PBE0 gives H_i^{0} in ScCu3In2O6 (C2/m) (36 atoms per supercell) (remark: doubtful) a theoretical largest spacing between adjacent energy levels near the Fermi level of 2.340 eV.
r2SCAN+D3(BJ) gives v_Al^{0} in ordered Sc0.75Al0.25N (C2/m) (32 atoms per supercell) (remark: doubtful: the moment doesn't fit the electron count, so bands are partly filled on this k-mesh) a theoretical largest spacing between adjacent energy levels near the Fermi level of 0.938 eV and a theoretical energy of the lowest unoccupied state relative to the highest occupied state of 0.000 eV.
GGA-PBEsol predicts that v_Ba^{0} in Ba2LaTaO6 (R-3) (40 atoms per supercell) has a theoretical largest spacing between adjacent energy levels near the Fermi level of 3.706 eV and a theoretical energy of the lowest unoccupied state relative to the highest occupied state of 0.000 eV.
LDA predicts that La_Hf^{0} in KLaHf2O6 (I-42m) (40 atoms per supercell) (remark: doubtful: the moment doesn't fit the electron count, so bands are partly filled on this k-mesh) has a theoretical largest spacing between adjacent energy levels near the Fermi level of 3.917 eV and a theoretical energy of the lowest unoccupied state relative to the highest occupied state of 0.000 eV.